Simulation summary

PBE0-D3(BJ) gives gaseous Ti(SMe)4 a d_min(Ti-S), central atom to ligand of 2.263 Å, a longest titanium-sulfur distance from centre to ligand of 2.283 Å, a partial charge on the central Ti from IAO population analysis of 0.99 e and a Q_Bader of the central Ti of 1.83 e.
PBE0-D3(BJ) predicts that gaseous [Ti(SMe)4]2 has a d_min(Ti-S), central atom to ligand of 2.264 Å, a longest titanium-sulfur distance from centre to ligand of 2.636 Å, a partial charge on the central Ti from IAO population analysis of 0.95 e, a Q_Bader of the central Ti of 1.84 e and an intramolecular distance between the two central atoms of 3.280 Å.